C₂NSi₃W₆ in P2, #3
functional: DFT (LDA)
remark: doubtful: it includes the strain energy of another functional's geometry
formation energy: -0.08 eV per atom

CTaTi in R3m, #160, Hf-for-Ta substitution (HfTa) (site 1 of 2), 1 in 8
functional: DFT-PBEsol
density of states within about 0.4 eV of the Fermi level: 0.639 states/eV per atom

TaTiP2 in Pc
functional: DFT-r2SCAN
formation energy: -1.05 eV per atom

Cs₂F₆NaW in Fm-3m, #225, neutral missing F atom (VF), 30-atom cell, from the pure elements
functional: PET-MAD-S 1.6 (machine-learned potential)
formation energy: 5.86 eV

MgCd2Ga in Cmcm
functional: DFT (LDA)
remark: doubtful: it includes the strain energy of another functional's geometry
formation energy: -0.05 eV per atom

SrCoGe2O6 in C2/c, (001) surface, 5.3 Å film
functional: DFT-r2SCAN
electron affinity: 3.63 eV

copper germanium sulphide(010) in Cmc2₁, #36, 9.6 Å film
functional: DFT-HSE06
electron affinity: 3.87 eV

MgSnF6 in R-3, (11-20) surface, 8.0 Å film
functional: DFT-r2SCAN
surface energy: 0.84 J/m²

MoSn3S4Te4 in Cm
functional: HISS
density of states within about 0.4 eV of the Fermi level: 0.312 states/eV per atom

Hf₂Pt₉Ti in P4/mmm, #123, neutral interstitial N (Nᵢ), 24-atom cell
functional: DFT-PBEsol
density of states within about 0.4 eV of the Fermi level: 0.390 states/eV per atom

As₅BGa₂In₂ in R3m, #160
functional: DFT-r2SCAN
lattice constant a: 4.020 Å
lattice constant c: 49.82 Å

AlBiO₆Sr₂ in P2₁/c, #14, Sn-for-Al substitution (SnAl), 1 in 4
functional: DFT-r2SCAN
lattice constant a: 5.704 Å
lattice constant b: 5.691 Å
lattice constant c: 9.852 Å
mean distance from the doped site to its 6 nearest neighbours: 2.031 Å
change in volume per atom: 4.115 %

Pt₃RhRu₄(110) in P4mm, #99, 3.8 Å film
functional: DFT-HSE06
density of states within about 0.2 eV of the Fermi level: 0.897 states/eV per atom

Au₂Ni₃Sn₂ in R-3m, #166, neutral Ni antisite on the Au site (NiAu), 28-atom cell, from the pure elements
functional: DFT-HSE06
remark: doubtful: it includes the strain energy of another functional's geometry
formation energy: 0.53 eV

tungsten(IV) selenide, Sc-for-W substitution (ScW) in a sheet, 8.33% Sc
functional: DFT-r2SCAN
theoretical widest gap near the Fermi level: 0.928 eV
theoretical gap between filled and empty levels: 0.000 eV

Ge₇SSbSe₆Te in P1, #1, middle pair
functional: optB88-vdW
theoretical widest gap near the Fermi level: 0.407 eV
theoretical gap between filled and empty levels: 0.059 eV